Computed values

- N_O + H near the interface of amorphous Al2O3 on amorphous InGaZn4O7, 6.4 Å from interface 1 on the amorphous InGaZn4O7 side: DFT-HSE06 (remark: one site in one model; this method missed its lab check) isotropic N-14 hyperfine coupling of the atom with the most spin (charge state +1) 30.3 MHz
- Hf2Si2O5N2 in non-crystalline form, reaction Si-O + HF → Si-F + H-O of one molecule with one Si-O bond, min. found across such bonds: PBE0-D3(BJ) on r²SCAN+rVV10 geometries (remark: barely checked against measurements; a learned potential made the glass; probably about 0.2 eV too low, to judge by coupled cluster on molecules; the search is unsure in glasses with a metal; the molecule may have easier ways to react; the attacked bond doesn't fully break) transition-state energy (relative to the free gas and the empty glass) -0.34 eV
- isolated neutral V–Ag atom pair, b = 0 trajectory on the lowest electronic state found, as a function of relative translational energy: scalar-relativistic MP2 (remark: not checked against measurements; less sure, as one determinant describes the pair poorly) distance of closest approach (at 1 eV) 1.918 Å, distance of closest approach (at 3 eV) 1.790 Å
- aluminium nitride (space group P6_3mc), ordered Si-for-N substitution (1 per 8 N sites), wurtzite, charge-neutral Al8N7Si supercell, space group P3m1: DFT-PBEsol mean lattice constant a (of the host's cell) 3.207 Å, mean lattice constant c (of the host's cell) 5.217 Å
- alpha-quartz silicon(IV) oxide, gallium replacing silicon, charge +1, spin 1, about C1 symmetry, nucleus: O with 1 Si at 1.61 Å and 1 Ga at 1.74 Å, 2.86 Å from the atom with the most spin: DFT-HSE06 (remark: HSE06, which gave the structure, may spread the hole too far) principal ¹⁷O hyperfine value (smallest in size) -3.36 MHz, principal ¹⁷O hyperfine value (middle in size) 5.07 MHz, principal ¹⁷O hyperfine value (largest in size) -11.5 MHz, core-polarization part of the isotropic ¹⁷O hyperfine coupling 6.71 MHz
- planar-constrained hexagonal h-Al0.83Sc0.17N with 2.08% of the cations replaced by La, stress-free, Al39Sc8LaN48 SQS supercell, one configuration: DFT-r2SCAN (remark: not checked against measurements) lattice constant a 3.385 Å, lattice constant c 4.264 Å
- gas-phase dipolar dissociation e⁻ + PO → P⁺ + O⁻ + e⁻: r²SCAN-D4//ωB97X-D3(BJ) (remark: not checked against measurements) thermochemical threshold energy at 0 K 15.21 eV
- Si27C18O45H54 model of organosilicate glass (SiCOH) with a methyl-to-silicon ratio of 2:3, one NH3 molecule, saddle point at one cell's diffusion bottleneck, centred 1.9 Å from the closest atom of the pristine glass, with a shortest contact of 2.11 Å (H–H): r²SCAN+rVV10 (remark: the glass is a bond-switching model; what the saddle joins is unconfirmed; the barrier is only a lower bound for its path; a lower path may be missing) harmonic wavenumber of the guest with the glass held still (highest mode) 3570 cm-1, harmonic wavenumber of the guest with the glass held still (2nd highest mode) 3550 cm-1, harmonic wavenumber of the guest with the glass held still (3rd highest mode) 3440 cm-1, harmonic wavenumber of the guest with the glass held still (4th highest mode) 1660 cm-1, harmonic wavenumber of the guest with the glass held still (5th highest mode) 1640 cm-1, harmonic wavenumber of the guest with the glass held still (6th highest mode) 1060 cm-1
- otherwise clean GaAs(001)-β2(2×4), reaction Al(CH3)2* → AlCH3* + CH3(g) (desorption of a radical) at a surface As atom at the trench's edge, 2.55 nm² cell: rev-vdW-DF2//r²SCAN+rVV10 (remark: not checked against measurements; includes a rearrangement of the surface; the surface rearranged as it relaxed) desorption energy 3.17 eV
- pristine surface of amorphous InGaZnO4, surface Ga atom (bonded to 4 O, and to C of the adsorbate; 1.6 Å below the adsorbate-free surface's top heavy atom) beside intact adsorbed (3-dimethylaminopropyl)dimethylindium, at a coverage of 0.86/nm²: r²SCAN ΔSCF on r²SCAN+rVV10 geometries (remark: its lab check passed, but had no case like this; one small patch, and a learned potential made the glass; partly dissociated, with a bond stretched by over 18%; its calibration, in a metal, may not carry over; at best metastable, as a reacted form is lower) core-level Ga 2p3/2 binding energy (from the vacuum level of the adsorbate-free surface, calibrated to one measured line) 1122.52 eV
- Si22C22O33H66 model of organosilicate glass (SiCOH) with a methyl-to-silicon ratio of 1, reaction Si-O + H2 → Si-H + H-O of one molecule with one Si-O bond, attack at the Si of one SiO2C2 unit, 1.64 Å bond picked for low saddle-point energy, leaving O shared by 2 Si with a bridging angle of 137°: r²SCAN+rVV10 (remark: this method missed its lab check on reaction energies; the glass is a bond-switching model) free energy of reaction (each gas at 1 bar, 25 °C) 1.88 eV, free energy of reaction (each gas at 1 bar, 400 °C) 2.36 eV, free energy of reaction (each gas at 1 bar, 900 °C) 2.98 eV
- gaseous Co(CO)2(NO)(N2), name: dicarbonyl(dinitrogen)(nitrosyl)cobalt: ωB97X-D3(BJ) zero-point energy 0.849 eV
- the aqueous reaction Si(NH2)(OSiH3)3 + H3PO4 → Si(NH2)(OSiH3)2(OP(O)(OH)2) + SiH3(OH), undissociated molecules at 1 mol/L in pure water, no explicit solvent: r²SCAN-D4/SMD//B3LYP-D4 (remark: checked against only a few measurements) Gibbs energy of reaction at 25 °C -4.6 kJ/mol
- rutile TiO2 (space group P42/mnm), Pd on Ti's site, with the pure elements as reservoirs: r²SCAN with HSE06 band edges (remark: not checked against measurements) formation energy with Fermi level in mid gap 8.76 eV, most stable charge with Fermi level in mid gap 0.00 e
- amorphous In-Ga mixed oxide with a molar In-to-Ga ratio of 2:1, Ga atom (bonded to 5 O; 2.56 Å from the defect) at interstitial H (charge +1; as a hydroxyl; nearest metals Ga at 2.4 Å, In at 2.4 Å, Ga at 2.6 Å, Ga at 2.6 Å and In at 2.8 Å): LAK on r²SCAN geometries (remark: such values missed their lab check; a learned potential made the glass; includes a lasting rearrangement of the glass) quadrupole coupling C_Q of ⁷¹Ga -17.3 MHz
- conversion of CH3C(O)OOH and Si(GeH3)3(SiH2OH) to CH3COOH and Si(GeH3)3(OSiH2OH) in an aqueous medium, in pure water, 1 M undissociated molecules, continuum solvation only: ωB97M-V/SMD//B3LYP-D4 (remark: checked against only a few measurements) Gibbs energy of reaction at 25 °C -507.0 kJ/mol, electronic energy of reaction -514.1 kJ/mol